- CoTaSc2 [Imm2]: HSE electronic DOS in a window of about ±0.2 eV centered on the Fermi energy 0.453 states/eV per atom, average band velocity magnitude at E_F 4.533 10⁵ m/s
- NbNaCs2OF5 [I4mm]: LAK electronic DOS in a window of about ±0.2 eV centered on the Fermi energy 0.547 states/eV per atom
- Sr2NbO4 [I4/mmm]: r²SCAN electronic DOS in a window of about ±0.2 eV centered on the Fermi energy 0.411 states/eV per atom
- W2MoC [Cmcm]: SG4 electronic DOS in a window of about ±0.2 eV centered on the Fermi energy 0.547 states/eV per atom
- Ti3Sn [Cmcm], +1.12% shear strain between [100] and [010]: GGA-PBEsol electronic DOS in a window of about ±0.2 eV centered on the Fermi energy 0.963 states/eV per atom, E_strain 0.261 meV/atom, shearing stress (τ) 0.423 GPa
- Cu2AsCl [P3m1], at 1.5 GPa: PBEsol+D3(BJ) electronic DOS in a window of about ±0.2 eV centered on the Fermi energy 0.334 states/eV per atom, average band velocity magnitude at E_F 5.492 10⁵ m/s
- NbIr2Ru [Cmcm], on the lattice of NbIr2Co: r²SCAN electronic DOS in a window of about ±0.2 eV centered on the Fermi energy 0.584 states/eV per atom
- WTaSi2C4 [P3m1]: HSE electronic DOS in a window of about ±0.2 eV centered on the Fermi energy 0.220 states/eV per atom
- ZrYN2 [P4/mmm]: r²SCAN electronic DOS in a window of about ±0.2 eV centered on the Fermi energy 0.223 states/eV per atom, average band velocity magnitude at E_F 8.991 10⁵ m/s, isotropic shear modulus μ (Hill approximation) 154.1 GPa, isotropic Young's modulus in the Voigt–Reuss–Hill (VRH) scheme 372.8 GPa, stiffness matrix element C11 407.4 GPa, stiffness matrix element C12 136.0 GPa
- AgAuNi2Sb4 [P2/m]: r²SCAN electronic DOS in a window of about ±0.2 eV centered on the Fermi energy 0.353 states/eV per atom, isotropic shear modulus μ (Hill approximation) 29.18 GPa, isotropic Young's modulus in the Voigt–Reuss–Hill (VRH) scheme 79.39 GPa, Poisson's ratio (Hill) 0.360, polycrystalline longitudinal elastic wave velocity v_l 3.807 km/s, v_t (polycrystal) 1.778 km/s
- CoMn5 [P-62m], +4.5% shear strain between [0001] and [11-20]: LDA electronic DOS in a window of about ±0.2 eV centered on the Fermi energy 1.259 states/eV per atom
- V6MoFe [P4/mmm], +1.6% biaxial strain in the (001) plane: r²SCAN electronic DOS in a window of about ±0.2 eV centered on the Fermi energy 1.020 states/eV per atom, average in-plane stress (tensile positive) 5.538 GPa